Simulation summary

compound & system & functional & remark & result \\
\hline
amorphous HfO₂ with 6.7 OH/nm² & H2O adsorbed on a full inhibitor layer of methanesulfonic acid (bound by MeSO3H + OH* → CH3SO3* + H2O; 4.2 per nm²), 1.19 nm² surface unit cell, gas-phase pressure of 10 Pa & transition-state theory on rev-vdW-DF2//r2SCAN+rVV10 & r2SCAN+rVV10 missed its lab check on layers' densities and losses; one patch of a glass that a learned potential made & log10 θeq of the intact molecule at 250 °C, neglecting reactions -5.0 \\
fluorinated (010)-oriented beta-phase Ga₂O₃, fluorine areal density 11.6×10¹⁴ cm⁻² & reaction Ga* + 3 F* + H2O(g) → Ga vacancy + GaF2(OH)(g) + HF(g) at a top Ga atom (originally bonded to 3 F and 2 O), 1.37 nm² supercell & r2SCAN+rVV10 & this method missed its lab check on which materials etch; the surface is metastable, as it has a lower form & ΔE_rxn per atom removed (overall reaction) 5.14 eV \\
gas-phase oxidative addition of CH₄ to W(CO)₅ to form WH(CH₃)(CO)₅ & - & transition-state theory with Eckart tunneling on PW6B95-D3(BJ)//ωB97X-D3(BJ) & the same calculation in ωB97M-V missed its lab check on rates; may be far slower at low pressure & log₁₀[k∞(100 °C)/(cm³ molec⁻¹ s⁻¹)] -24.4; log₁₀[k∞(200 °C)/(cm³ molec⁻¹ s⁻¹)] -21.8; log₁₀[k∞(300 °C)/(cm³ molec⁻¹ s⁻¹)] -20.1; log₁₀[k∞(400 °C)/(cm³ molec⁻¹ s⁻¹)] -18.8 \\
gas-phase reaction Mn(iPr-fmd)2 → Mn(iPr-fmd) + iPr-fmd & iPr-fmd: N,N'-diisopropylformamidinato & PBE0-D3(BJ) & not checked against measurements & DH_298 (bond dissociation enthalpy) 382.4 kJ mol⁻¹; ΔS(298 K, 1 bar) for the reaction 206 J/(mol K) \\